Simulation summary

DFT (PBEsol) gives PbBeF6 in R-3 a calculated direct gap E_g^dir of 2.85 eV.